First-principles data

DFT-PBEsol gives Hg3CdSe2Te2 in Pmm2, no. 25 an average volume per atom of 31.5 Å3/atom. DFT-PBEsol predicts that Ag2La2ON3 in Pm, no. 6 has an average volume per atom of 14.4 Å3/atom. LDA+SOC predicts that NbTaAl10 in P312 has an average volume per atom of 15.7 Å3/atom. DFT-PBEsol predicts that Zn5CdTe5Se in Cm, no. 8 has an average volume per atom of 27.9 Å3/atom.